Computed values

Compound, Case, Functional, Remark, Result
a-InGaZnO (In:Ga:Zn = 3:2:1), "O atom (of a hydroxyl; neighbours Ga at 1.99 Å (which has 5 O), Ga at 2.04 Å (6 O); H at 0.984 Å; 0.98 Å from the defect) at interstitial H (charge -1; as a hydroxyl; nearest metals Zn at 2.4 Å, Ga at 2.4 Å, Ga at 2.5 Å, Ga at 2.7 Å and In at 2.9 Å)", HSE06 on r2SCAN geometries, "such values missed their lab check; a learned potential made the glass; metals trap two of the electrons, and in HSE06 such forms are almost never as stable as charge +1; includes a lasting rearrangement of the glass", ¹⁷O quadrupolar coupling constant C_Q -5.56 MHz; EFG tensor asymmetry 0.51
a-InGaZnO (In:Ga:Zn = 1:2:1), "O atom (bonded to 1 Ga and 2 Zn; 3.53 Å from the defect) at interstitial H (charge +1; as a hydroxyl; nearest metals Ga at 2.3 Å, Ga at 2.6 Å, In at 2.7 Å, Ga at 2.8 Å and In at 3.0 Å)", r²SCAN, such values missed their lab check; a learned potential made the glass, ¹⁷O quadrupolar coupling constant C_Q 4.93 MHz; EFG tensor asymmetry 0.61
a-GaZnO (Ga:Zn = 5:1), "O atom (neighbours Ga at 1.83 Å (which has 4 O), Ga at 1.87 Å (4 O), Zn at 2.04 Å (5 O); 2.43 Å from the defect) at interstitial H (charge -1; as H on metal; nearest metals Ga at 1.5 Å, Zn at 2.2 Å, Ga at 2.7 Å, Ga at 3.0 Å and Ga at 3.3 Å)", HSE06 on r2SCAN geometries, "such values missed their lab check; a learned potential made the glass; usually not the lowest form at this charge; includes a lasting rearrangement of the glass; the sign means little, as η is near 1", ¹⁷O quadrupolar coupling constant C_Q 5.89 MHz; EFG tensor asymmetry 0.90
amorphous In-Ga-Zn oxide (In:Ga:Zn = 2:1:2), "O atom (bonded to 2 In, 1 Ga and 1 Zn; 3.25 Å from the defect) at interstitial H (charge -1; as a hydroxyl; nearest metals Zn at 2.4 Å, Zn at 2.5 Å, In at 2.7 Å, In at 2.9 Å and In at 3.0 Å)", r²SCAN, "such values missed their lab check; a learned potential made the glass; it may ionize in a larger cell; metals trap two of the electrons, and in HSE06 such forms are almost never as stable as charge +1; includes a lasting rearrangement of the glass; the sign means little, as η is near 1", ¹⁷O quadrupolar coupling constant C_Q 1.88 MHz; EFG tensor asymmetry 0.92
a-InGaZnO (In:Ga:Zn = 2:1:3), "O atom (bonded to 3 In at 2.08 to 2.14 Å), defect-free, quenched sample 4", HSE06 on r2SCAN geometries, such values missed their lab check; a learned potential made the glass, ¹⁷O quadrupolar coupling constant C_Q 5.65 MHz
amorphous In-Ga-Zn oxide (In:Ga:Zn = 1:1:2), "O atom (bonded to 1 In, 1 Ga and 2 Zn at 1.82 to 2.12 Å), defect-free, quenched sample 8", r²SCAN, such values missed their lab check; a learned potential made the glass, ¹⁷O quadrupolar coupling constant C_Q -1.62 MHz; EFG tensor asymmetry 0.69
a-InGaO (In:Ga = 1:5), "O atom (bonded to 3 Ga; 2.39 Å from the defect) at interstitial H (charge +1; as a hydroxyl; nearest metals Ga at 2.4 Å, Ga at 2.5 Å, Ga at 2.6 Å, Ga at 2.8 Å and Ga at 3.1 Å)", HSE06 on r2SCAN geometries, such values missed their lab check; a learned potential made the glass; includes a lasting rearrangement of the glass, ¹⁷O quadrupolar coupling constant C_Q 6.20 MHz
a-GaZnO (Ga:Zn = 2:1), "O atom (bonded to 1 Ga and 3 Zn at 1.89 to 2.12 Å), defect-free, quenched sample 3", r²SCAN, such values missed their lab check; a learned potential made the glass, ¹⁷O quadrupolar coupling constant C_Q -1.54 MHz; EFG tensor asymmetry 0.77
a-InGaZnO (In:Ga:Zn = 1:4:1), "O atom (bonded to 2 Ga and 1 Zn; 1.97 Å from the defect) at an O vacancy holding two H (charge +2; as one H on metal and a hydroxyl; the missing O was bonded to 2 Ga and 1 Zn; nearest metals Ga at 1.9 Å, Ga at 2.2 Å, Zn at 2.6 Å, Ga at 3.0 Å and Ga at 3.6 Å)", HSE06 on r2SCAN geometries, such values missed their lab check; a learned potential made the glass, ¹⁷O quadrupolar coupling constant C_Q 4.77 MHz
amorphous In-Zn oxide (In:Zn = 1:2), "O atom (of a hydroxyl; neighbours Zn at 2.05 Å (which has 4 O), Zn at 2.10 Å (5 O), In at 2.30 Å (6 O); H at 0.969 Å; 0.97 Å from the defect) at interstitial H (charge +1; as a hydroxyl; nearest metals Zn at 2.4 Å, Zn at 2.5 Å, Zn at 2.6 Å, Zn at 2.7 Å and In at 2.7 Å)", HSE06 on r2SCAN geometries, such values missed their lab check; a learned potential made the glass, ¹⁷O quadrupolar coupling constant C_Q -6.31 MHz; EFG tensor asymmetry 0.46
a-InZnO (In:Zn = 2:1), "O atom (bonded to 3 In and 1 Zn; 3.14 Å from the defect) at interstitial H (charge -1; as H on metal; nearest metals In at 1.8 Å, In at 1.8 Å, In at 3.2 Å, In at 3.5 Å and In at 3.6 Å)", r²SCAN, "such values missed their lab check; a learned potential made the glass; usually not the lowest form at this charge; includes a lasting rearrangement of the glass; the sign means little, as η is near 1", ¹⁷O quadrupolar coupling constant C_Q -1.70 MHz; EFG tensor asymmetry 1
a-In2O3, "O atom (bonded to 3 In; 3.95 Å from the defect) at interstitial H (charge -1; as H on metal; nearest metals In at 1.9 Å, In at 2.0 Å, In at 2.8 Å, In at 3.0 Å and In at 3.3 Å)", HSE06 on r2SCAN geometries, such values missed their lab check; a learned potential made the glass; usually not the lowest form at this charge, ¹⁷O quadrupolar coupling constant C_Q 4.61 MHz
a-InGaZnO (In:Ga:Zn = 4:1:1), "O atom (bonded to 3 In and 1 Zn; 3.96 Å from the defect) at interstitial H (charge +1; as a hydroxyl; nearest metals Ga at 2.7 Å, In at 2.7 Å, In at 2.8 Å, In at 2.9 Å and In at 3.0 Å)", r²SCAN, such values missed their lab check; a learned potential made the glass; includes a lasting rearrangement of the glass, ¹⁷O quadrupolar coupling constant C_Q -3.99 MHz; EFG tensor asymmetry 0.39
a-InGaZnO4 obtained at a quenching rate of 3 K ps⁻¹, "O atom (bonded to 2 In and 1 Ga at 1.90 to 2.14 Å), defect-free, quenched sample 6", HSE06 on r2SCAN geometries, such values missed their lab check; a learned potential made the glass, ¹⁷O quadrupolar coupling constant C_Q 3.92 MHz
amorphous Ga-Zn oxide (Ga:Zn = 1:1), "O atom (bonded to 1 Ga and 3 Zn; 3.27 Å from the defect) at an O vacancy (charge +2; the missing O was bonded to 2 Ga and 1 Zn; nearest metals Zn at 2.0 Å, Ga at 2.2 Å, Ga at 2.9 Å, Zn at 3.3 Å and Ga at 3.5 Å)", r²SCAN, such values missed their lab check; a learned potential made the glass, ¹⁷O quadrupolar coupling constant C_Q -2.96 MHz; EFG tensor asymmetry 0.88
amorphous In-Ga oxide (In:Ga = 2:1), "O atom (bonded to 3 In and 1 Ga; 3.21 Å from the defect) at interstitial H (charge +1; as a hydroxyl; nearest metals In at 2.5 Å, In at 2.6 Å, In at 2.8 Å, Ga at 2.8 Å and In at 3.1 Å)", r²SCAN, such values missed their lab check; a learned potential made the glass, ¹⁷O quadrupolar coupling constant C_Q 1.96 MHz; EFG tensor asymmetry 0.60